Simulation summary

We ran HSE06 ΔSCF on r2SCAN+rVV10 geometries on a Mg atom (bonded to 4 O of the surface) of the adsorbed product of the step O-H* + O-Mg(C5H5)* → (O)2Mg* + CpH (earlier: MgCp2 binds at O-H and loses Cp as CpH) on amorphous SiO2 with 4.1 OH per nm² (coverage 0.69 per nm²) (remark: not checked against measurements; one small patch, and a learned potential made the glass; the surface is metastable, as it has a lower form; the product may have lower forms) and found that its core-level Mg 2p3/2 binding-energy shift (relative to Mg bonded to 10 C in gaseous MgCp2) is 1.44 eV.
We ran r2SCAN ΔSCF on r2SCAN+rVV10 geometries on a surface Mg atom (bonded to 5 O, and to O of the adsorbate; 0.1 Å above the adsorbate-free surface's top heavy atom) beside intact adsorbed EtOH on bare MgO(100) (coverage 0.71 per nm²) and found that its ΔBE(Mg 2p3/2) vs. the substrate peak is 0.55 eV, its initial-state term of ΔEB(Mg 2p3/2) relative to the substrate line is 0.33 eV and its Mg 2p3/2 core-level shift from the substrate line (final-state part only) is 0.22 eV.
When a Mg atom (bonded to 2 C, and to 2 O of the surface) of intact adsorbed MgCp2 on pristine surface of amorphous InGaZnO4 (coverage 0.86 per nm²) is calculated with PBEsol ΔSCF on r2SCAN+rVV10 geometries (remark: not checked against measurements; one small patch, and a learned potential made the glass; partly dissociated, with a bond stretched by over 18%; at best metastable, as a reacted form is lower), the core-level Mg 2p3/2 binding-energy shift (relative to Mg bonded to 10 C in gaseous MgCp2) is -0.55 eV.
We ran RPBE ΔSCF on r2SCAN+rVV10 geometries on a Mg atom (bonded to 4 C, and to 2 Ru of the surface) of intact adsorbed MgCp2 on bare RuAl(110) (coverage 1.00 per nm²) (remark: not checked against measurements; partly dissociated, with a bond stretched by over 18%; at best metastable, as a reacted form is lower) and found that its core-level Mg 2p3/2 binding-energy shift (relative to Mg bonded to 10 C in gaseous MgCp2, after adding the adsorbate-free surface's work function) is -1.75 eV.
When a Mg atom (bonded to 3 C, and to 3 O of the surface) of intact adsorbed MgCp2 on bare α-Al2O3(0001) (coverage 0.73 per nm²) is calculated with PBEsol ΔSCF on r2SCAN+rVV10 geometries (remark: not checked against measurements; partly dissociated, with a bond stretched by over 18%), the core-level Mg 2p3/2 binding-energy shift (relative to Mg bonded to 10 C in gaseous MgCp2) is -1.26 eV.